{"compound": "hydroxylated h-La2O3(0001) with 10.0 OH nm⁻²", "system": "surface O atom (bonded to H and 2 La, and to Zn of the adsorbate; level with the adsorbate-free surface's top heavy atom; one of 3 alike) beside the adsorbed product of the step O-H* + ZnEt2 → O-ZnEt* + C2H6, coverage 0.83 × 10¹⁴ cm⁻²", "method": "PBEsol ΔSCF on r²SCAN+rVV10 geometries", "remark": "its lab check passed, but had no case like this; one of several forms of this termination; the surface is metastable, as it has a lower form; the substrate's O line converged slowly; the product may have lower forms; a little less sure, as it converged slowly", "O 1s core-level shift with respect to the substrate line [eV]": 2.61}
{"compound": "HfO2/SiO2 on Si(001)", "system": "O atom (bonded to 1 Si at 1.56 Å and 1 Hf at 2.00 Å with an angle of 126°; 4.0 Å from the defect's centre; 0.1 Å into the amorphous HfO2 from the SiO2/HfO2 interface nearest the channel's upper face) at an O vacancy (charge 0; 3.5 Å into the amorphous HfO2 from the SiO2/HfO2 interface nearest the channel's upper face) in a stack", "method": "r²SCAN ΔSCF on HSE06 geometries", "remark": "atoms' shifts narrowly missed their lab check; one small model of the interface", "O 1s core-level shift (CLS) referenced to the same atom in the defect-free cell [eV]": -0.03}